Compound, System, Functional, Remark, Result
Al at the Σ17 (410) symmetric tilt grain boundary ([001] tilt axis) in fcc Cu, 1 solute atom per 0.79 nm², r2SCAN, only its sign was checked against measurements, "Rice-Wang change in work of separation per solute atom, solute at its most stable site on either fracture surface (negative if embrittling) 0.08 eV; change in work of separation per area, solute in the most favourable surface site on either side of the fracture 0.02 J m⁻²"
Cl at the Cu(111)/α-quartz SiO2(0001) coincidence interface with O-terminated SiO2, "one solute per 0.66 nm² of interface, lattice-matched at 4:1 surface cells with a 0° twist, mismatch strain of 2.8% and 2.8% taken up by SiO2", r2SCAN, "this method missed its lab check; an idealized interface, with no sites tried inside the SiO2; the conductor would break within itself first; the bare oxygen-rich face may have a lower form", "change in ideal work of separation per segregant atom, Rice-Wang thermodynamic model, segregant on the Cu fracture surface (negative if embrittling) -2.78 eV; solute-induced change in work of separation, with the solute on the Cu side after fracture -0.67 J m⁻²"
N at the coincidence interface of Ir(111) with Ta-terminated WC-type TaN(0001), "one solute atom per 1.02 nm², matched at 16:13 surface cells, rotated by 13.9°, TaN strained by 2.7% and 2.7%", RPBE, "the same calculation in r2SCAN missed its lab check; an idealized interface, with no sites tried inside the TaN; the conductor would break within itself first", "Rice-Wang strengthening energy per solute atom (positive = strengthening, negative = embrittling), solute remaining on the TaN surface -2.79 eV"
P at the Σ5 (001) twist grain boundary in bcc Mo, 1 solute atom per 0.99 nm², PBEsol, only its sign in r2SCAN was checked against measurements, "Rice-Wang change in work of separation per solute atom, solute at its most stable site on either fracture surface (negative if embrittling) -1.96 eV"
B at the coincidence boundary between Ir (111) and Ti (0001), "1.02 nm² of interface per solute atom, supercell with 16:13 surface cells, rotation angle 13.9°, in-plane strains in Ti of 2.7% and 2.7%", PBEsol, "the same calculation in r2SCAN missed its lab check; an idealized interface, with no sites tried inside the Ti; the interface's composition is only metastable; the conductor would break within itself first", "change in ideal work of separation per segregant atom, Rice-Wang thermodynamic model, segregant on the Ir fracture surface (negative if embrittling) 0.23 eV"
interstitial O at the coincidence interface of Al-terminated θ-CuAl2(001) with Ti(0001), "1.08 nm² of interface per solute atom, supercell with 3:15 surface cells, rotation angle 15°, in-plane strains in Ti of 0.1% and -3.6%", r2SCAN, "this method missed its lab check; an idealized interface, with no sites tried inside the Ti; the partner has distorted; the host has moments that may be an artifact; the interface was relaxed in a higher electronic state; the fracture surfaces are metastable; the conductor would break within itself first", "Rice-Wang strengthening energy per solute atom (positive = strengthening, negative = embrittling), solute remaining on the CuAl2 surface 0.29 eV; solute-induced change in the work of separation per unit area, with the solute left on the CuAl2 fracture surface 0.04 J m⁻²"
S substituting for W at the coincidence interface of tetragonal WSi2(110) with Si-terminated 3C-SiC(111), "one solute atom per 0.71 nm², matched at 4:9 surface cells, rotated by 0.2°, SiC strained by -1.7% and -2.5%", RPBE, "the same calculation in r2SCAN missed its lab check; an idealized interface, with no sites tried inside the SiC", "Rice-Wang strengthening energy per solute atom (positive = strengthening, negative = embrittling), solute remaining on the WSi2 surface -1.75 eV"
interstitial H atom at the TiN(111)/C54-TiSi2(001) coincidence interface with Ti termination on the TiN side, "one solute atom per 1.38 nm², matched at 7:19 surface cells, rotated by 4.2°, TiN strained by -3.1% and -3.6%, with a the shortest axis and c the longest", PBEsol, "the same calculation in r2SCAN missed its lab check; an idealized interface, with no sites tried inside the TiN; the host has moments that may be an artifact; the interface was relaxed in a higher electronic state; the conductor would break within itself first", "Rice-Wang strengthening energy per solute atom (positive = strengthening, negative = embrittling), solute remaining on the TiSi2 surface 0.31 eV"
Cl in place of an interfacial Al atom in the Al3Sc(111)/Ru(0001) coincidence cell, "0.87 nm² of interface per solute atom, supercell with 3:13 surface cells, rotation angle 16.1°, in-plane strains in Ru of 2.7% and 2.7%", RPBE, "the same calculation in r2SCAN missed its lab check; an idealized interface, with no sites tried inside the Ru; the two sides sheared, so it depends on the coverage; the conductor would break within itself first", "Rice-Wang strengthening energy per solute atom (positive = strengthening, negative = embrittling), solute remaining on the Al3Sc surface -2.24 eV"
interstitial C at the coincidence interface of Al3Sc(111) with N-terminated WC-type TaN(0001), "one solute atom per 0.87 nm², matched at 1:4 surface cells, rotated by 0°, TaN strained by -1.6% and -1.6%", PBEsol, "the same calculation in r2SCAN missed its lab check; an idealized interface, with no sites tried inside the TaN; the conductor would break within itself first; the fracture surfaces are metastable", "Rice-Wang strengthening energy per solute atom (positive = strengthening, negative = embrittling), solute remaining on the TaN surface -0.58 eV"
Bi impurity at the Σ5 (210)[001] symmetric tilt grain boundary in face-centered cubic Al, 1 solute atom per 0.89 nm², PBEsol, only its sign in r2SCAN was checked against measurements, "change in Griffith work of interfacial separation per solute atom (Rice-Wang, negative if embrittling), solute kept at the site where cleavage finds it -0.99 eV"
W at the Rh(111)/3C-SiC(111) coincidence interface with Si-terminated SiC, "one solute per 0.75 nm² of interface, lattice-matched at 4:3 surface cells with a 30° twist, mismatch strain of 0.7% and 0.7% taken up by SiC", RPBE, "the same calculation in r2SCAN missed its lab check; an idealized interface, with no sites tried inside the SiC; the conductor would break within itself first; includes a transfer of charge that parted faces wouldn't have", "Rice-Wang strengthening energy per solute atom (positive = strengthening, negative = embrittling), solute remaining on the SiC surface 3.29 eV"